{"compound": "Rb2LuGaBr6", "space_group": "R-3, #148", "method": "HSE06 hybrid DFT", "remark": "doubtful", "orientationally averaged effective hole mass (harmonic average) [m₀]": 0.897}
{"compound": "In3GaSbAs3", "space_group": "Amm2, #38", "system": "+2.4% equibiaxial strain in (100)", "method": "DFT (PBEsol)", "E_strain [meV atom⁻¹]": 10.37, "mean in-plane stress σ_∥ (positive = tensile) [GPa]": 2.433}
{"compound": "Nb5Mn", "space_group": "Cmmm", "method": "PET-OMat-S (machine-learned potential)", "G_H [GPa]": 25.20, "Young's modulus E in the Hill approximation [GPa]": 72.25, "Hill-averaged Poisson ratio": 0.433, "aggregate compressional wave velocity V_P [km s⁻¹]": 5.046, "v_t (polycrystal) [km s⁻¹]": 1.731, "Debye temperature from elastic constants [K]": 227.5}
{"compound": "In4AlP5", "space_group": "I-4m2, #119", "method": "PET-OMat-S (machine-learned potential)", "lowest zone-centre optic mode frequency (negative when imaginary) [1/cm]": 54.65, "average κ_L at room temperature [W/m-K]": 30.18, "lattice thermal conductivity perpendicular to the c axis at room temperature [W/m-K]": 34.76, "average lattice thermal conductivity of the isotopically pure crystal at room temperature [W/m-K]": 30.28}
{"compound": "ZrVSi", "space_group": "P4/nmm, #129", "method": "HSE12", "calculated band gap [eV]": 0.00}
{"compound": "K3RbGe2As4", "space_group": "Cm, #8", "system": "under uniaxial strain of +2% in the [100] direction", "method": "DFT (PBEsol)", "remark": "doubtful", "static ε_r": 12.5}
{"compound": "IrCuZn4", "space_group": "P4/mmm, #123", "method": "HSE06 hybrid DFT", "density of states within about 0.2 eV of the Fermi energy [states/eV per atom]": 0.251}
{"compound": "YVOSe2", "space_group": "C2/m", "system": "at 2.5 GPa", "method": "r2SCAN meta-GGA", "d_max from V to its first coordination shell [Å]": 2.569, "volumetric strain [%]": -2.786}